Simulation summary

Compound & Space group & Functional & Result \\
\hline
Ti$_3$VIn$_2$C$_2$ & P3m1 & r2SCAN meta-GGA & largest spin moment within a sphere 0.58 μB \\
Mn$_6$BP & C2 & r2SCAN meta-GGA & largest spin moment within a sphere 3.28 μB; best other order less best altermagnet -60 meV per magnetic atom \\
Sc$_{13}$Sn$_2$ & P$\bar{1}$ & r2SCAN meta-GGA & largest spin moment within a sphere 0.36 μB \\
Li$_3$GdAs$_2$ & P$\bar{3}$m1 & r2SCAN meta-GGA & largest spin moment within a sphere 7.03 μB \\
GdCoGa5 & P4/mmm & r2SCAN meta-GGA & largest spin moment within a sphere 7.09 μB \\
VMn4Zn10 & C2/m & r2SCAN meta-GGA & largest spin moment within a sphere 3.86 μB \\
Co3Zn5 & Fmmm & r2SCAN meta-GGA & largest spin moment within a sphere 1.68 μB \\
Ti$_3$CoZn & P2$_1$/m & r2SCAN meta-GGA & largest spin moment within a sphere 0.64 μB \\
V6GaAl & Pm-3 & r2SCAN meta-GGA & largest spin moment within a sphere 1.17 μB \\
UCa2Tl3Te6 & C2/m, No. 12 & r²SCAN+rVV10 & largest spin moment within a sphere 1.78 μB \\
NaAgRuCl$_6$ & P$\bar{3}$1c & r2SCAN meta-GGA & largest spin moment within a sphere 1.32 μB \\
PbFePuO$_6$ & P$\bar{3}$1c & r²SCAN+U & largest spin moment within a sphere 3.95 μB \\
MnPdPtO$_6$ & P$\bar{3}$1c & r2SCAN meta-GGA & largest spin moment within a sphere 2.45 μB; best other order less best altermagnet -5.7 meV per magnetic atom \\
NaMn$_2$InCl$_6$ & C2/c & r²SCAN+U+rVV10 & largest spin moment within a sphere 4.39 μB; best other order less best altermagnet -2.8 meV per magnetic atom \\
Li$_2$TiOsO$_6$ & R3 & r2SCAN meta-GGA & largest spin moment within a sphere 0.75 μB \\
FeBr$_2$Cl & Imm2 & r²SCAN+U+rVV10 & largest spin moment within a sphere 3.83 μB \\
CoRh5Ir6 & Immm & r2SCAN meta-GGA & largest spin moment within a sphere 2.06 μB \\
thallium cobalt trichloride & P6$_3$/mmc & r²SCAN+U & largest spin moment within a sphere 2.66 μB; best other order less best altermagnet -0.4 meV per magnetic atom \\
RbFeBP$_2$O$_8$(OH) & P2$_1$/c & r²SCAN+U & largest spin moment within a sphere 4.04 μB; mean spin splitting in the top 1 eV of filled states 0.013 eV; mean spin splitting in the bottom 1 eV of empty states 0.001 eV; best other order less best altermagnet 0.2 meV per magnetic atom \\
AlRu$_2$O$_6$ & P321 & r2SCAN meta-GGA & largest spin moment within a sphere 1.23 μB \\
Hf$_3$Mn$_4$Ge$_4$ & Immm & r2SCAN meta-GGA & largest spin moment within a sphere 3.14 μB; best other order less best altermagnet -26 meV per magnetic atom \\
NaVF$_3$ & Pnma & r²SCAN+U & largest spin moment within a sphere 2.27 μB; mean spin splitting in the top 1 eV of filled states 0.002 eV; mean spin splitting in the bottom 1 eV of empty states 0.008 eV; best other order less best altermagnet 0.2 meV per magnetic atom \\
LaPuO$_2$I$_2$ & P4mm & r²SCAN+rVV10 & largest spin moment within a sphere 4.36 μB \\
Nb$_6$FePt & Pm$\bar{3}$ & r2SCAN meta-GGA & largest spin moment within a sphere 2.64 μB \\